| formula | space group | system | theory | hole mass (harmonic mean over directions) [m_e] | energy relative to the unstrained cell [meV/atom] | uniaxial stress, positive in tension [GPa] |
|---|---|---|---|---|---|---|
| Cu2ZnSiS4 | Pc | -1% uniaxial strain along [100] | r2SCAN | 0.858 | 0.891 | -1.582 |